DFT results

* Mo2SeTe3 in Pm, sheet, 1 layer: rVV10 enthalpy of formation -0.17 eV atom⁻¹
* U3ReO12 in Im-3m: MACE-MPA-0 (machine-learned potential) enthalpy of formation -2.86 eV atom⁻¹